When tetragonal BaLa2MnS5 (space group I4/mcm) is calculated with DFT-r2SCAN, the calculated bandgap energy is 1.6 eV.